Formula, Symmetry, System, Theory, Remark, Result, observed
C16H10O4S10, "P-1, no. 2", under 2 GPa, HSE06+D3(BJ), -, lowest optical-branch frequency at the BZ center (negative for an imaginary mode) 37.49 cm^-1, -
Al4Ni2CuPt, "Amm2, no. 38", -, MACE-MPA-0 (machine-learned potential), doubtful: it relaxed to a cell whose proportions differ from the given one's by over 8%, lowest optical-branch frequency at the BZ center (negative for an imaginary mode) 84.09 cm^-1, -
Ag2Pt5V, "I4/mmm, no. 139", -, PET-OMat-S (machine-learned potential), -, lowest optical-branch frequency at the BZ center (negative for an imaginary mode) 77.59 cm^-1, -
Pd2ZrAg, "P63/mmc, no. 194", -, PET-OMAD-S (machine-learned potential), -, lowest optical-branch frequency at the BZ center (negative for an imaginary mode) 48.07 cm^-1, -
rocksalt YN, -, under biaxial strain of -0.8% in the (110) plane, MACE-MPA-0+D3(BJ) (machine-learned potential), -, lowest optical-branch frequency at the BZ center (negative for an imaginary mode) 225.0 cm^-1, -
V3HfSiC2, "Cmcm, no. 63", -, MACE-MPA-0 (machine-learned potential), -, lowest optical-branch frequency at the BZ center (negative for an imaginary mode) -82.79 cm^-1, -
TiHfN, "P4/nmm, no. 129", -, hybrid DFT (HSE06), -, lowest optical-branch frequency at the BZ center (negative for an imaginary mode) 133.3 cm^-1, -
C8H4Cl2N2, "C2/c, no. 15", under 8 GPa, r2SCAN+D3(BJ), -, lowest optical-branch frequency at the BZ center (negative for an imaginary mode) 70.81 cm^-1, -
NaC9H7O7, P-1, "-1.5% uniaxial strain along [001], other dimensions held", DFT-PBEsol, doubtful: the cell isn't fully relaxed, lowest optical-branch frequency at the BZ center (negative for an imaginary mode) 53.90 cm^-1; average high-frequency dielectric constant 2.722; direction-averaged n(0) 1.650, -
Co2Mn3, "C2/c, no. 15", -, DFT-PBEsol, -, lowest optical-branch frequency at the BZ center (negative for an imaginary mode) 142.4 cm^-1, -
Pt3CoFe2, "Cmmm, no. 65", -, EAM (force field), -, lowest optical-branch frequency at the BZ center (negative for an imaginary mode) 72.21 cm^-1, -
Cs2GeClBr5, I4mm, -, PET-OMat-S (machine-learned potential), -, lowest optical-branch frequency at the BZ center (negative for an imaginary mode) 26.29 cm^-1, -
LuBaTe2F, "P4/mmm, no. 123", -, WC, -, lowest optical-branch frequency at the BZ center (negative for an imaginary mode) 39.86 cm^-1, -
CrTi2N3, "I4/mmm, no. 139", -, MACE-MPA-0 (machine-learned potential), -, lowest optical-branch frequency at the BZ center (negative for an imaginary mode) 154.3 cm^-1, -
Al4Co2RhRu, "I4/mmm, no. 139", -, hybrid DFT (HSE06), -, lowest optical-branch frequency at the BZ center (negative for an imaginary mode) 185.7 cm^-1, -
IrOsLa2Si4, "Amm2, no. 38", -, SevenNet-0 (machine-learned potential), -, lowest optical-branch frequency at the BZ center (negative for an imaginary mode) 57.68 cm^-1, -
Si2H2Cl4, P21/c, -, SevenNet-0+D3(BJ) (machine-learned potential), -, lowest optical-branch frequency at the BZ center (negative for an imaginary mode) 33.58 cm^-1, -
Ti2FeCo9, P4/mmm, -, DFT-PBEsol, -, lowest optical-branch frequency at the BZ center (negative for an imaginary mode) 108.4 cm^-1, -
Mg2BaSi2O7, "C2/c, no. 15", under biaxial strain of +3% in the (001) plane, rigid-ion Morse (force field), -, lowest optical-branch frequency at the BZ center (negative for an imaginary mode) 44.80 cm^-1, -
Y2Ge2O7, "P43212, no. 96", -, DFT (r2SCAN), -, lowest optical-branch frequency at the BZ center (negative for an imaginary mode) 65.10 cm^-1; average high-frequency dielectric constant 3.488; direction-averaged n(0) 1.868; birefringence Δn (n_e − n_o) -0.013, refractive index = 1.84
C18H4Cl4As4S4, "P-1, no. 2", under 2 GPa, r2SCAN+D3(BJ), -, lowest optical-branch frequency at the BZ center (negative for an imaginary mode) 45.04 cm^-1, -
PdCoSi2, "P4mm, no. 99", -, MACE-MPA-0 (machine-learned potential), -, lowest optical-branch frequency at the BZ center (negative for an imaginary mode) 125.6 cm^-1, -
Al2Nb5Ti, "P-4m2, no. 115", -, SevenNet-l3i5 (machine-learned potential), -, lowest optical-branch frequency at the BZ center (negative for an imaginary mode) 116.9 cm^-1, -
In4K4Po3Te, "Cm, no. 8", -, PET-MAD-S 1.6 (machine-learned potential), -, lowest optical-branch frequency at the BZ center (negative for an imaginary mode) 36.84 cm^-1, -